Computed values

We ran PBE+D3(BJ) on the neutral S_Se defect (site 1 of 2) in ordered NbS1.5Se0.5 (P3m1, trigonal) (36 atoms/cell) and found that its mean outward displacement of first-shell atoms from the defect site is -0.036 Å and its max. displacement of host atoms is 0.039 Å.